[r2SCAN meta-GGA] La₂Pd₂PAsO₂ (#99), neutral La monovacancy (site 1 of 2), supercell size: 32 atoms: mean radial displacement of the defect's first coordination shell (positive outward) = 0.280 Å, maximum atomic displacement in the host lattice = 0.283 Å
[DFT-LDA] TaOI₂, 2D form: ionization energy = 5.00 eV
[GAM] TiRh₂Pd (#123), neutral Ti-on-Pd antisite defect, supercell size: 32 atoms: DOS near E_F (about ±0.4 eV) = 0.895 states/eV per atom
[DFT-LDA] Sn₂Ge₄Te₇ (#166), substitutional Si impurity at the Ge site (site 2 of 2), 1-in-16 replacement: DOS near E_F (about ±0.4 eV) = 0.438 states/eV per atom
[DFT (PBEsol)] V₅Cr₄Ni (101) surface (#123), 11.3 Å thin film: E_vac − E_F = 3.82 eV
[r2SCAN+SOC] GeSiC (110) surface (#109), 14.2 Å thin film (remark: doubtful: it includes the strain energy of another functional's geometry): surface energy γ = 1.43 J/m2
[HISS] SrYO (110) surface (#12), 7.8 Å thin film: E_vac − E_F = 2.54 eV
[optB86b-vdW] Ag₇Cu₂ (#164), substitutional Pb impurity at the Ag site (site 2 of 4), 1-in-28 replacement: DOS near E_F (about ±0.4 eV) = 0.293 states/eV per atom